First-principles data

CoAlCu₂ (P4mm), constrained to the CoNiCu₂ lattice / vdW-DF-C09 / magnetic moment 0.12 μB per atom